{"formula": "amorphous InGaZnO_x (In/Ga/Zn molar ratio 3/1/2)", "case": "nearest metal to an H on metal at an O vacancy holding one H (charge -1; with two electrons trapped on metals)", "xc": "LAK ΔSCF on r²SCAN geometries", "remark": "not checked against measurements; a learned potential made the glass; most sites may ionize in a larger cell; some sites aren't minima in HSE06; some sites include a lasting rearrangement of the glass; most sites are probably less stable than at charge +1", "1σ of the In 3d CLS (N = 7 sites with In as that atom) [eV]": 0.15}